DFT results

When rhombohedral CdHg2S2Se (#160) (-2.25% biaxial strain in the (0001) plane, other dimensions held) is calculated with Stillinger-Weber (force field), the energy relative to the unstrained cell is 12.46 meV/atom and the mean in-plane stress, positive in tension is -3.556 GPa.
When cubic LaAlF6 (lanthanum aluminum fluoride) (#225) (+1% uniaxial strain along [110]) is calculated with rSCAN, the energy relative to the unstrained cell is 0.152 meV/atom and the uniaxial stress, positive in tension is 0.460 GPa.